1. tetragonal SrPtAl₂Ge in I4mm: r2SCAN electrons per atom (filled shells, Pt 5d) 9.1, band centre from the Fermi level (filled shells, Pt 5d) -3.96 eV, electrons per atom (filled shells, Al 3p) 2.1, band centre from the Fermi level (filled shells, Al 3p) -3.79 eV, electrons per atom (filled shells, Ge 4s) 1.4, band centre from the Fermi level (filled shells, Ge 4s) -8.56 eV
2. Co2CrSi in Fm-3m: r2SCAN volume 10.9 Å³/atom